Q: What does r²SCAN+rVV10 give for Mn at the coincidence interface of Ir(111) with two sheets of graphene (most stable site, one solute atom per 0.83 nm², matched at 13:16 surface cells, rotated by 13.9°, graphene strained by -0.5% and -0.5%) (remark: an idealized interface, with no sites tried inside the graphene)?
A: The smallest Mn-Ir spacing around the Mn solute is 2.65 Å, the atoms-in-molecules (AIM) charge of the Mn solute atom is 1.04 e, the Hirshfeld spin moment of the Mn solute is 3.40 μ_B and the atomic volume of the Mn solute (Voronoi) is 13.7 Å3.

Q: What does HISS + one-dimensional multiphonon theory with HSE06 coupling give for an interstitial H atom next to C-site Cl in 4H-SiC (at the h site of C, total magnetic moment 1 μ_B for q = +1 and 0 μ_B for q = 0, metastable configuration for q = +1) (remark: near or past the s-wave limit, so it only shows fast capture; depends on where the coupling is taken; such values missed their lab check badly, and real capture can be far faster)?
A: The σ_n(T = 300 K) for direct multiphonon capture of an electron at a defect of charge +1 is 1.4e-13 cm².

Task: estimate the r²SCAN result for an O atom (bonded to 2 In and 1 Ga; 3.50 Å from the defect) at an O vacancy holding one H (charge -1; as H on metal; the missing O was bonded to 3 In and 1 Zn; nearest metals In at 1.7 Å, Zn at 1.7 Å, In at 2.1 Å, In at 2.5 Å and Ga at 3.6 Å) in a-InGaZnO4 (remark: such values missed their lab check; a learned potential made the glass; it may ionize in a larger cell; metals trap two of the electrons, and in HSE06 such forms are almost never as stable as charge +1).
Answer: ¹⁷O QCC (C_Q) 4.15 MHz and electric field gradient asymmetry parameter 0.49

Task: estimate the HSE06 at r²SCAN's lattice result for Si on Zr's site next to a vacancy of O in monoclinic ZrO2 [P21/c] (charge 0, at a 3-fold site of O, C1 symmetry, atom: the defect's Si, with 3 O as neighbours).
Answer: highest single-atom vibrational wavenumber with all other atoms frozen 497 cm⁻¹

Q: What does HSE06 on r²SCAN+rVV10 geometries give for zinc blende GaN with Sr on 8.33% of the cation sites and Hf on 8.33% of the cation sites (stress-free, one quasi-random Ga40Sr4Hf4N48 cell) (remark: not checked against measurements)?
A: The energy difference from the wurtzite phase, E − E_wurtzite is 34.3 meV per formula unit.

Q: What does r²SCAN give for Pd migration by the vacancy mechanism in V2AlC [P63/mmc] (on Al's site, paired with a vacancy of Al)?
A: The magnetic moment of Pd at the transition state is 0 μ_B, the saddle-point relaxation volume is 1.9 Å3, the closest Pd-Al contact in the saddle-point configuration is 2.40 Å and the closest Pd-V contact in the saddle-point configuration is 2.49 Å.

Q: What does binary-encounter-Bethe (BEB) theory on G0W0 levels//ωB97X-D3(BJ) give for gaseous ZnCpMe (name: (cyclopentadienyl)(methyl)zinc) (remark: this method missed its lab check)?
A: The maximum of the total ionization cross section σ_ion(E) for electron collisions is 18.0 Å².

Q: What does r²SCAN give for substitutional Ir in diamond-cubic Ge (most favourable atomic arrangement for each defect charge) (remark: the spin is unsure)?
A: The lowest of the three principal elastic dipole components, charge -1, Fermi level pinned to the VBM (positive = lattice dilation) is -6.3 eV, the elastic dipole P_mid (intermediate eigenvalue, positive for outward expansion of the crystal), charge -1, E_F = VBM is -5.0 eV and the highest principal component of the elastic dipole tensor, P_max (charge state -1, Fermi level at the valence band maximum, positive for expansion of the host) is 8.1 eV.

Q: What does r²SCAN give for migration of the N(P)–Va(P) pair in cubic InP [F-43m] (path: the lowest for long-range travel, charge -1) (remark: a rival form or path lies close; this method missed its lab check)?
A: The lowest principal component of the activation elastic dipole tensor, transition state minus the orientation average of the ground state (positive if the crystal expands) is -6.1 eV, the second-largest eigenvalue of the migration dipole tensor P_sad − ⟨P_gs⟩, ground state averaged over its orientations, positive sign for dilation is 5.9 eV and the maximum eigenvalue of the elastic dipole difference P_saddle − ⟨P_gs⟩, with ⟨ ⟩ the average over orientations (positive = expansive) is 11.7 eV.

Task: estimate the PBEsol ΔSCF on r²SCAN+rVV10 geometries result for a C atom (bonded to 3 H and O; one of 4 alike) of intact adsorbed Ti(OMe)4 on clean α-Al2O3(0001) surface (adsorbed at a surface density of 0.73 × 10¹⁴ per cm²) (remark: not checked against measurements).
Answer: core-level C 1s binding-energy shift (relative to C bonded to 3 H and O in gaseous Ti(OMe)4) -0.23 eV

Q: What does r²SCAN+rVV10 give for the reaction Ta(NMe2)5 → Ta(NMe2)4* + NMe2* (dissociative adsorption) on bare Al(111) (1.10 nm² cell) (remark: not checked against measurements; a structure isn't fully relaxed)?
A: The reaction energy with the separated reactants as the zero of energy, to the product is -0.13 eV.

Task: estimate the r²SCAN+rVV10 result for an O atom (in C5H5FeO3; bonded to O and C; one of 2 alike) of the adsorbed product of the step O-Fe(C5H5)* + O3 → O-Fe(C5H5O3)* (earlier: FeCp2 binds at O-H and loses Cp as CpH) on α-cristobalite SiO2(101) surface with 4.9 single silanol groups per nm² (adsorbed at a surface density of 0.61 × 10¹⁴ per cm²) (remark: the product may have lower forms).
Answer: r(O-O) 1.44 Å, internuclear distance of the oxygen-carbon bond 1.44 Å and height z (z = 0 at the top heavy atom of the adsorbate-free surface) 2.2 Å

Q: What does r²SCAN+rVV10//rev-vdW-DF2 give for an adlayer of CH on Rh(100) (1.16 nm² cell)?
A: The integral formation energy per adsorbate at 0.9 nm⁻², CH4(g)/H2(g) references is 0.29 eV, the integral formation energy per adsorbate at 3.4 nm⁻², CH4(g)/H2(g) references is 0.28 eV, the integral formation energy per adsorbate at 5.2 nm⁻², CH4(g)/H2(g) references is 0.32 eV, the integral formation energy per adsorbate at 6.9 nm⁻², CH4(g)/H2(g) references is 0.36 eV, the integral formation energy per adsorbate at 7.7 nm⁻², CH4(g)/H2(g) references is 0.48 eV and the integral formation energy per adsorbate at 8.6 nm⁻², CH4(g)/H2(g) references is 0.58 eV.

Q: What does LC-ωPBE give for an N dangling bond (backed by three Al) near the interface of Al2O3 on Al0.25Ga0.75N(0001) (1.1 Å into the Al0.25Ga0.75N from interface 2, the N face, (000-1), of Al0.25Ga0.75N against Al2O3, total charge 0, reaction: N• + H2 → N-H + H) (remark: one path at one site in one model; not checked against measurements)?
A: The ΔE_rxn (separated reactants → separated products) is -0.39 eV.

Task: estimate the r²SCAN+rVV10//rev-vdW-DF2 result for SiBrI* → SiBr* + I* on the Si-terminated Mo5Si3(110) surface (remark: the same calculation in rev-vdW-DF2 missed its lab check).
Answer: reaction barrier measured from the adsorbed reactant 0.32 eV

Task: estimate the HSE06 result for O-site Te in bixbyite In2O3 [Ia-3] (spin-polarized, total moment 0 μB at charge state +2 and 1 μB at charge state +1) (remark: one charge is never the lowest (negative U); the host also self-traps holes; such values missed their lab check).
Answer: emission bandwidth at 0 K for hole capture by a center of charge +1 0.45 eV

Q: What does HSE06 give for Hf-site Ti next to Hf-site Sn in monoclinic HfO2 [P21/c] (charge -1, spin 1/2, about C1 symmetry, nucleus: Sn with 6 O at 2.02 to 2.20 Å, part of the defect, 3.18 Å from the atom with the most spin)?
A: The Voronoi atomic spin population ρ is 0.004 electrons and the PAW-sphere s spin population of the atom is 0.005 electrons.

Q: What does r²SCAN-D4/SMD//B3LYP-D4 give for the cluster-model (Si10, H-capped, (100)-like) edge SiHF-Si bond under oxidation by H2O2 with F⁻ in aqueous solution (3 extra explicit H2O, preassociated etchant at 1 mol/L, multistep oxidation) (remark: this method missed its lab check; the change with temperature is unreliable; B3LYP-D4 and ωB97M-V disagree, so the saddle may be misplaced)?
A: The common logarithm of the transition-state theory (TST) rate per bond per second with 1 molar pre-associated etchant at 80 °C is 6.1.

Q: What does HSE06-D3(BJ)//r²SCAN+rVV10 with a ωB97M-V cluster correction give for the reaction Si-H* + BCl3 → Si-Cl* + BHCl2 (ligand's swap with surface hydrogen) on Si(100)-2×1 slab with the dangling bond of every dimer atom saturated by one H (1.18 nm² supercell) (remark: not checked against measurements)?
A: The activation energy from the adsorbed state is 0.68 eV, the E_TS relative to the separated reactants is 0.33 eV, the reverse barrier from the adsorbed products is 0.78 eV and the largest energy rise from any state to any later state along the reaction coordinate, including product desorption is 0.68 eV.

Task: estimate the r²SCAN+rVV10 result for the reaction O-H* + O-Zr(NEtMe)3* → (O)2Zr(NEtMe)2* + HNEtMe (later ligand exchange; following O-H* + Zr(NEtMe)4 → O-Zr(NEtMe)3* + HNEtMe; the grafted Zr is bonded to one O and one OH of the surface) on hydroxylated hexagonal La2O3(0001) surface with 10.0 OH/nm² (1.20 nm² surface cell).
Answer: transition-state interatomic distance of the H–N bond made in the reaction 1.41 Å, transition-state interatomic distance of the Zr–O bond made in the reaction 2.23 Å, R(O-H) in the transition-state geometry, bond broken 1.15 Å, R(Zr-N) in the transition-state geometry, bond broken 2.39 Å and lower bound on the imaginary frequency of the transition state 780 cm⁻¹

Task: estimate the r²SCAN result for Al-site Mg in cubic AlGa7As8 [F-43m] (chemically ordered alloy).
Answer: magnesium Bader net charge at a total defect charge of -1 1.59 e

Q: What does rev-vdW-DF2 give for TaCl adsorbed on the Al-terminated Al3Ta(110) surface precovered with 17.2 Al atoms/nm² (surface cell area 1.4 nm²) (remark: the surface itself rearranges)?
A: The minimum adsorbate–surface Ta–Al distance is 2.69 Å and the intramolecular Ta–Cl bond length of the adsorbed species is 2.29 Å.

Q: What does r²SCAN give for an O atom (bonded to 1 In and 2 Ga at 1.82 to 2.22 Å) in amorphous multicomponent oxide with In, Ga and Zn cations in a mole ratio of 2:3:1 (defect-free, melt-quenched sample 8) (remark: such values missed their lab check; a learned potential made the glass)?
A: The ¹⁷O QCC (C_Q) is 6.17 MHz and the electric field gradient asymmetry parameter is 0.34.

Task: estimate the r²SCAN+rVV10 result for an unsupported (0001) nanosheet of 6 cation layers taken from the wurtzite polymorph of ZnO (P6_3mc) (2×2 surface unit cell, area 36 Å², 1 F⁻ added to the positively charged face and an equal number of H⁺ to the negatively charged face) (remark: not checked against measurements).
Answer: mean bond distance from O to its 3 nearest-neighbor cations at the surface the polarization points away from 1.87 Å, average net Bader charge of O with 3 cation neighbors at the P− surface -1.23 e, mean metal–OH distance for OH bonded to 3 metal atoms at the negative polar face 2.03 Å and mean Bader charge of μ_3-OH on the face at the negative end of the polarization -0.63 e